When Co_Cd in Mg3CdTe4 [P-43m, no. 215] (alloy with an ordered atomic arrangement) is calculated with DFT-HSE06 (remark: this method missed its lab check on levels), the emission width at 300 K (hole capture at charge -1) is 0.25 eV.